DFT results

Free carriers (electrons) in K₂Sn(NH₂)₆ (R3̄) was studied in r2SCAN + SOC, where its 900 K Seebeck coefficient when doped to 1e+18 carriers per cubic centimeter equals -535 uV/K, its 900 K Seebeck coefficient when doped to 1e+19 carriers per cubic centimeter equals -339 uV/K and its 900 K Seebeck coefficient when doped to 1e+20 carriers per cubic centimeter equals -157 uV/K.
Within r2SCAN+U and HSE06, CaNiH₃BP₂O₁₀ (C2/c) (remark: has imaginary modes) is found to have a clamped-ion dielectric permittivity ε(∞) of 2.70, an index of refraction (n) of 1.64, a birefringence magnitude of 0.043, a below-bandgap Fresnel reflectance of 0.059, an electronic polarizability of 15.1 Å³ per formula unit and a largest ωLO among the polar modes of 3691 1/cm.
Within HSE06 + SOC, hole transport in barium strontium magnesium arsenide (BaSrMgAs₂) (Cmc2₁) is found to have a 300 K Seebeck coefficient when doped to 1e+18 carriers per cubic centimeter of 435 uV/K, a 300 K Seebeck coefficient when doped to 1e+19 carriers per cubic centimeter of 249 uV/K, a 300 K Seebeck coefficient when doped to 1e+20 carriers per cubic centimeter of 121 uV/K and a 300 K Seebeck coefficient when doped to 1e+21 carriers per cubic centimeter of 38 uV/K.
Ba₃GeO₅ (P4̄3m) was studied in r2SCAN (remark: signs depend on the cell's orientation), where its piezoelectric strain coefficient d14 equals 29.5 pC/N.